Calculated properties

We ran DFT (r2SCAN) on Sr2Ir2In [#15] and found that its interband contribution to ε_2 at 0.5 eV is 27, its interband contribution to ε_2 at 0.75 eV is 23, its interband contribution to ε_2 at 1 eV is 21, its interband contribution to ε_2 at 1.25 eV is 18, its interband contribution to ε_2 at 1.5 eV is 17 and its interband contribution to ε_2 at 2 eV is 17.
When Y2MnNi3Ge4 [#115] is calculated with DFT (r2SCAN), the second-order elastic constant C11 is 195 GPa, the second-order elastic constant C12 is 58.3 GPa, the second-order elastic constant C13 is 96.3 GPa, the second-order elastic constant C33 is 180 GPa, the second-order elastic constant C44 is 69.7 GPa and the second-order elastic constant C66 is 58.1 GPa.
When C6H10Cl2CuN14 [#14] is calculated with r2SCAN+rVV10, the main component V_zz of the EFG tensor at Cu is -10.1 ×10²¹ V/m², the asymmetry parameter of the electric field gradient at Cu is 0.03, the absolute value of the nuclear quadrupole coupling constant of copper is 53.8 MHz, the highest nuclear quadrupole resonance frequency of copper is 26.9 MHz, the main component V_zz of the EFG tensor at Cl is 13.0 ×10²¹ V/m² and the asymmetry parameter of the electric field gradient at Cl is 0.05.
When LaCo13 [#226] is calculated with r2SCAN + SOC, the La orbital moment for magnetization along the a axis is -0.010 μ_B.
We ran DFT (r2SCAN) on BaSr2PtO6 [#14] and found that its second-order elastic constant C11 is 144 GPa, its second-order elastic constant C12 is 89.9 GPa, its second-order elastic constant C13 is 74.3 GPa, its second-order elastic constant C22 is 163 GPa, its second-order elastic constant C23 is 51.2 GPa and its second-order elastic constant C33 is 125 GPa.
We ran DFT (r2SCAN) on Y2Mg3Au2 [#12] and found that its mean Bader charge on yttrium atoms is 1.58 e, its mean Bader charge on magnesium atoms is 1.16 e and its mean Bader charge on gold atoms is -3.22 e.
We ran DFT (r2SCAN) on ZrNbZn4 [#216] and found that its perceptual lightness L* is 77, its CIELAB a* is -1, its CIE b* is 5 and its C* is 5.
When MgAgAl [#74] is calculated with DFT (r2SCAN), the average volume per atom is 18.1 Å³ per atom.
When Nb4Rh3Ir [#47] is calculated with DFT (r2SCAN), the bulk modulus K is 245 GPa.
When Cu2InSe3 [#9] is calculated with DFT (r2SCAN), the E_F-referenced center of mass of the occupied Se 4p partial DOS is -3.29 eV.
We ran DFT (r2SCAN) on RaMn2Sb2 [I4/mmm] and found that its Weiss temperature θ_W is -1730 K and its spin-wave velocity along the fastest direction is 30 km/s.
We ran DFT (r2SCAN) on LaNiPdGa2 [#129] and found that its main component V_zz of the EFG tensor at La is 2.28 ×10²¹ V/m², its asymmetry parameter of the electric field gradient at La is 0.00, its absolute value of the nuclear quadrupole coupling constant of lanthanum is 11.4 MHz, its highest nuclear quadrupole resonance frequency of lanthanum is 2.44 MHz, its main component V_zz of the EFG tensor at Ni is 3.37 ×10²¹ V/m² and its asymmetry parameter of the electric field gradient at Ni is 0.00.
We ran r2SCAN+rVV10 on C22H14Cl2F4N6O2Zn [#5] and found that its minimum Zn–Cl interatomic distance is 2.19 Å.
When ErPdCu4 [#216] is calculated with DFT (r2SCAN), the average volume per atom is 14.1 Å³ per atom.
When ZrTi2N4 [#63] is calculated with DFT (r2SCAN), the number of 4d electrons per zirconium atom in filled states is 2.0, the E_F-referenced center of mass of the occupied Zr 4d partial DOS is -3.60 eV, the number of 3d electrons per titanium atom in filled states is 2.2, the E_F-referenced center of mass of the occupied Ti 3d partial DOS is -3.55 eV, the number of 2p electrons per nitrogen atom in filled states is 4.1 and the E_F-referenced center of mass of the occupied N 2p partial DOS is -3.21 eV.
We ran DFT (r2SCAN) on HfGe2O6 [C2/c] and found that its number of 5d electrons per hafnium atom in filled states is 1.7, its Hf 5d-band center vs. VBM (occupied states) is -2.94 eV, its number of 4s electrons per germanium atom in filled states is 0.5, its Ge 4s-band center vs. VBM (occupied states) is -7.09 eV, its number of 4p electrons per germanium atom in filled states is 0.9 and its Ge 4p-band center vs. VBM (occupied states) is -3.82 eV.
We ran r2SCAN shifted to the HSE06 gap on Zn5Se4S [#160] and found that its long-wavelength index of refraction is 2.43, its ion-clamped dielectric constant is 5.90, its n(589 nm) is 2.58, its static electronic birefringence is 0.002, its birefringence at a wavelength of 589 nm is 0.001 and its E_onset (direct absorption, α = 1/μm) is 2.52 eV.
We ran DFT (r2SCAN) on MgWB4 [#191] and found that its main component V_zz of the EFG tensor at B is 0.68 ×10²¹ V/m², its asymmetry parameter of the electric field gradient at B is 0.00, its absolute value of the nuclear quadrupole coupling constant of boron is 0.667 MHz and its highest nuclear quadrupole resonance frequency of boron is 0.333 MHz.
We ran r2SCAN+rVV10 on Au2SnTe3 [#164] and found that its interband contribution to ε_2 at 0.5 eV is 118, its interband contribution to ε_2 at 0.75 eV is 95, its interband contribution to ε_2 at 1 eV is 59, its interband contribution to ε_2 at 1.25 eV is 51, its interband contribution to ε_2 at 1.5 eV is 43 and its interband contribution to ε_2 at 2 eV is 21.
We ran DFT (r2SCAN) on RbGe [#218] and found that its mean Bader atomic volume of rubidium is 32.5 Å3 and its mean Bader atomic volume of germanium is 39.9 Å3.
We ran DFT (r2SCAN) on Ca2IrAg [#123] and found that its absorption cross section per particle volume (C_abs/V) for a small sphere immersed in water, 400 to 700 nm is 32 μm²/μm³ and its absorption cross section per particle volume (C_abs/V) for a small sphere immersed in water, 700 to 1350 nm is 3.6 μm²/μm³.
When BaSrTeSe [#160] is calculated with r2SCAN+rVV10, the pressure derivative of the band gap is -59.6 meV/GPa, the computed slope of E_g versus the natural logarithm of volume is 2.29 eV, the computed derivative of the smallest direct gap with respect to ln V is 1.93 eV and the hydrostatic bulk modulus is 38.4 GPa.
When Sr2TiRuO6 [#87] is calculated with DFT (r2SCAN), the Ti atomic magnetic moment μ(Ti) is -0.08 μ_B and the Ru atomic magnetic moment μ(Ru) is 1.12 μ_B.
We ran r2SCAN+rVV10 on La8GeAs3Se4 [#166] and found that its Se 4p PDOS at E_F (states/eV/Se atom) is 0.055.
We ran r2SCAN+rVV10 on C12H10Cl2N2S2 [#9] and found that its number of 2p electrons per carbon atom in filled states is 2.7, its C 2p-band center vs. VBM (occupied states) is -5.29 eV, its number of 1s electrons per hydrogen atom in filled states is 0.6, its H 1s-band center vs. VBM (occupied states) is -6.81 eV, its number of 2p electrons per nitrogen atom in filled states is 4.0 and its N 2p-band center vs. VBM (occupied states) is -5.75 eV.
We ran DFT (r2SCAN) on CsBaPuO4 [I4mm] and found that its n-type DOS effective mass is 13 m_e, its effective DOS N_c (T = 300 K) is 1.2e+21 cm^-3, its energy distance to the next-lowest conduction band with the same spin orientation is 0.15 eV, its effective mass of a hole (m*_h) is 4.5 m_e, its hole density-of-states effective mass is 6.6 m_e and its VB effective density of states at 300 K is 4.3e+20 cm^-3.
When Cu6AgSn [#187] is calculated with DFT (r2SCAN), the computed band-gap energy is 0.00 eV.
We ran r2SCAN+U on Sr2FeIrO6 [P21/c] and found that its E_form is -2.16 eV/atom.
When Ba5O4 [I4/m] is calculated with r2SCAN+rVV10, the interband contribution to ε_2 at 0.5 eV is 2.8, the interband contribution to ε_2 at 0.75 eV is 1.3, the interband contribution to ε_2 at 1 eV is 1.2, the interband contribution to ε_2 at 1.25 eV is 1.0, the interband contribution to ε_2 at 1.5 eV is 0.70 and the interband contribution to ε_2 at 2 eV is 0.72.
We ran hybrid DFT (HSE06) on Rb3AgSe2 [R-3c] and found that its computed band-gap energy is 2.87 eV.
When Rh2CuZn [#123] is calculated with DFT (r2SCAN), the Re(ε) at 633 nm is -5.5 and the imaginary permittivity ε″ at 633 nm is 14.
When Ir3Te2Se4 [#12] is calculated with DFT (r2SCAN), the mean Bader charge on iridium atoms is 0.00 e, the mean Bader charge on tellurium atoms is 0.31 e and the mean Bader charge on selenium atoms is -0.16 e.